Computed values

NaAuIn₂ (Cmcm), relaxed using the r2SCAN functional, a the shortest axis and b the longest
functional: r²SCAN+SOC + Boltzmann transport with a constant mean free path
remark: not checked against measurements
transverse orbital magnetoresistance Δρ/ρ at Bλ = 100 T nm (averaged over three axes): 2.9 %
transverse orbital magnetoresistance Δρ/ρ at Bλ = 1000 T nm (averaged over three axes): 69 %
longitudinal orbital magnetoresistance Δρ/ρ at Bℓ = 100 T nm, averaged over three axes: 1.0 %
longitudinal orbital magnetoresistance Δρ/ρ at Bℓ = 1000 T nm, averaged over three axes: 21 %

sodium thallide (Fd3̄m), at the r2SCAN equilibrium geometry
functional: r²SCAN+SOC + Boltzmann transport with a constant mean free path
remark: not checked against measurements; the lattice has imaginary phonons at 295 K in one or more functionals
transverse orbital magnetoresistance Δρ/ρ at Bλ = 100 T nm (averaged over three axes): 3.1 %
transverse orbital magnetoresistance Δρ/ρ at Bλ = 1000 T nm (averaged over three axes): 120 %
longitudinal orbital magnetoresistance Δρ/ρ at Bℓ = 100 T nm, averaged over three axes: 1.0 %
longitudinal orbital magnetoresistance Δρ/ρ at Bℓ = 1000 T nm, averaged over three axes: 19 %

Pt5InAs (P4/mmm), r2SCAN structure
functional: PBEsol + Boltzmann transport with a constant mean free path
remark: not checked against measurements
transverse orbital magnetoresistance Δρ/ρ at Bλ = 100 T nm (averaged over three axes): 1.6 %
transverse orbital magnetoresistance Δρ/ρ at Bλ = 1000 T nm (averaged over three axes): 47 %
longitudinal orbital magnetoresistance Δρ/ρ at Bℓ = 100 T nm, averaged over three axes: 0.42 %
longitudinal orbital magnetoresistance Δρ/ρ at Bℓ = 1000 T nm, averaged over three axes: 12 %

Hf₂Al (I4/mcm), at the r2SCAN equilibrium geometry
functional: r²SCAN+SOC + Boltzmann transport with a constant mean free path
remark: not checked against measurements
transverse orbital magnetoresistance Δρ/ρ at Bλ = 100 T nm (averaged over three axes): 1.9 %
transverse orbital magnetoresistance Δρ/ρ at Bλ = 1000 T nm (averaged over three axes): 42 %
longitudinal orbital magnetoresistance Δρ/ρ at Bℓ = 100 T nm, averaged over three axes: 0.91 %
longitudinal orbital magnetoresistance Δρ/ρ at Bℓ = 1000 T nm, averaged over three axes: 17 %

Nb5GaSn2 (I4/mcm), r2SCAN structure
functional: PBEsol + Boltzmann transport with a constant mean free path
remark: not checked against measurements
transverse orbital magnetoresistance Δρ/ρ at Bλ = 100 T nm (averaged over three axes): 4.5 %
transverse orbital magnetoresistance Δρ/ρ at Bλ = 1000 T nm (averaged over three axes): 81 %
longitudinal orbital magnetoresistance Δρ/ρ at Bℓ = 100 T nm, averaged over three axes: 2.3 %
longitudinal orbital magnetoresistance Δρ/ρ at Bℓ = 1000 T nm, averaged over three axes: 24 %

Nb₃Ga₂ (P4/mbm), at the r2SCAN equilibrium geometry
functional: r²SCAN+SOC + Boltzmann transport with a constant mean free path
remark: not checked against measurements
transverse orbital magnetoresistance Δρ/ρ at Bλ = 100 T nm (averaged over three axes): 1.7 %
transverse orbital magnetoresistance Δρ/ρ at Bλ = 1000 T nm (averaged over three axes): 40 %
longitudinal orbital magnetoresistance Δρ/ρ at Bℓ = 100 T nm, averaged over three axes: 0.45 %
longitudinal orbital magnetoresistance Δρ/ρ at Bℓ = 1000 T nm, averaged over three axes: 6.2 %

MoPt₂Si₃ (Pmc2₁), relaxed using the r2SCAN functional, a the shortest axis and b the longest
functional: r²SCAN+SOC + Boltzmann transport with a constant mean free path
remark: not checked against measurements
transverse orbital magnetoresistance Δρ/ρ at Bλ = 100 T nm (averaged over three axes): 1.2 %
transverse orbital magnetoresistance Δρ/ρ at Bλ = 1000 T nm (averaged over three axes): 34 %
longitudinal orbital magnetoresistance Δρ/ρ at Bℓ = 100 T nm, averaged over three axes: 0.23 %
longitudinal orbital magnetoresistance Δρ/ρ at Bℓ = 1000 T nm, averaged over three axes: 4.9 %

SrNb4O6 (P4/mmm), r2SCAN structure
functional: HSE06 + Boltzmann transport with a constant mean free path
remark: not checked against measurements
transverse orbital magnetoresistance Δρ/ρ at Bλ = 100 T nm (averaged over three axes): 2.4 %
transverse orbital magnetoresistance Δρ/ρ at Bλ = 1000 T nm (averaged over three axes): 100 %
longitudinal orbital magnetoresistance Δρ/ρ at Bℓ = 100 T nm, averaged over three axes: 2.0 %
longitudinal orbital magnetoresistance Δρ/ρ at Bℓ = 1000 T nm, averaged over three axes: 35 %

LuPb₃ (Pm3̄m), at the r2SCAN equilibrium geometry
functional: PBEsol + Boltzmann transport with a constant mean free path
remark: not checked against measurements
transverse orbital magnetoresistance Δρ/ρ at Bλ = 100 T nm (averaged over three axes): 3.0 %
transverse orbital magnetoresistance Δρ/ρ at Bλ = 1000 T nm (averaged over three axes): 57 %
longitudinal orbital magnetoresistance Δρ/ρ at Bℓ = 100 T nm, averaged over three axes: 2.2 %
longitudinal orbital magnetoresistance Δρ/ρ at Bℓ = 1000 T nm, averaged over three axes: 31 %

La₃HfBi₅ (P6₃/mcm), at the r2SCAN equilibrium geometry
functional: HSE06 + Boltzmann transport with a constant mean free path
remark: not checked against measurements; without dispersion, so weakly bound layers or chains may lie too far apart
transverse orbital magnetoresistance Δρ/ρ at Bλ = 100 T nm (averaged over three axes): 2.4 %
transverse orbital magnetoresistance Δρ/ρ at Bλ = 1000 T nm (averaged over three axes): 39 %
longitudinal orbital magnetoresistance Δρ/ρ at Bℓ = 100 T nm, averaged over three axes: 1.6 %
longitudinal orbital magnetoresistance Δρ/ρ at Bℓ = 1000 T nm, averaged over three axes: 17 %

Nb2CS MAX phase (P63/mmc), r2SCAN structure
functional: LAK + Boltzmann transport with a constant mean free path
remark: not checked against measurements
transverse orbital magnetoresistance Δρ/ρ at Bλ = 100 T nm (averaged over three axes): 1.9 %
transverse orbital magnetoresistance Δρ/ρ at Bλ = 1000 T nm (averaged over three axes): 51 %
longitudinal orbital magnetoresistance Δρ/ρ at Bℓ = 100 T nm, averaged over three axes: 0.54 %
longitudinal orbital magnetoresistance Δρ/ρ at Bℓ = 1000 T nm, averaged over three axes: 11 %

CaRu₂Ge₂ (I4/mmm), at the r2SCAN equilibrium geometry
functional: r²SCAN + Boltzmann transport with a constant mean free path
remark: not checked against measurements
transverse orbital magnetoresistance Δρ/ρ at Bλ = 100 T nm (averaged over three axes): 1.4 %
transverse orbital magnetoresistance Δρ/ρ at Bλ = 1000 T nm (averaged over three axes): 51 %
longitudinal orbital magnetoresistance Δρ/ρ at Bℓ = 100 T nm, averaged over three axes: 0.60 %
longitudinal orbital magnetoresistance Δρ/ρ at Bℓ = 1000 T nm, averaged over three axes: 9.4 %

SrCu₂Si₂ (I4/mmm), at the r2SCAN equilibrium geometry
functional: LAK + Boltzmann transport with a constant mean free path
remark: not checked against measurements
transverse orbital magnetoresistance Δρ/ρ at Bλ = 100 T nm (averaged over three axes): 0.45 %
transverse orbital magnetoresistance Δρ/ρ at Bλ = 1000 T nm (averaged over three axes): 19 %
longitudinal orbital magnetoresistance Δρ/ρ at Bℓ = 100 T nm, averaged over three axes: 0.18 %
longitudinal orbital magnetoresistance Δρ/ρ at Bℓ = 1000 T nm, averaged over three axes: 8.3 %

Nb₄CuSi (P4/mcc), at the r2SCAN equilibrium geometry
functional: HSE06 + Boltzmann transport with a constant mean free path
remark: not checked against measurements
transverse orbital magnetoresistance Δρ/ρ at Bλ = 100 T nm (averaged over three axes): 3.1 %
transverse orbital magnetoresistance Δρ/ρ at Bλ = 1000 T nm (averaged over three axes): 56 %
longitudinal orbital magnetoresistance Δρ/ρ at Bℓ = 100 T nm, averaged over three axes: 1.1 %
longitudinal orbital magnetoresistance Δρ/ρ at Bℓ = 1000 T nm, averaged over three axes: 18 %

Sc₃RuC₄ (Immm), r2SCAN-optimized geometry with lattice parameters a < b < c
functional: r²SCAN+SOC + Boltzmann transport with a constant mean free path
remark: not checked against measurements; the lattice has imaginary phonons at 295 K in one or more functionals
transverse orbital magnetoresistance Δρ/ρ at Bλ = 100 T nm (averaged over three axes): 1.1 %
transverse orbital magnetoresistance Δρ/ρ at Bλ = 1000 T nm (averaged over three axes): 37 %
longitudinal orbital magnetoresistance Δρ/ρ at Bℓ = 100 T nm, averaged over three axes: 0.36 %
longitudinal orbital magnetoresistance Δρ/ρ at Bℓ = 1000 T nm, averaged over three axes: 7.0 %

LaRh2Si2 (I4/mmm), r2SCAN structure
functional: HSE06 + Boltzmann transport with a constant mean free path
remark: not checked against measurements
transverse orbital magnetoresistance Δρ/ρ at Bλ = 100 T nm (averaged over three axes): 0.63 %
transverse orbital magnetoresistance Δρ/ρ at Bλ = 1000 T nm (averaged over three axes): 17 %
longitudinal orbital magnetoresistance Δρ/ρ at Bℓ = 100 T nm, averaged over three axes: 0.21 %
longitudinal orbital magnetoresistance Δρ/ρ at Bℓ = 1000 T nm, averaged over three axes: 11 %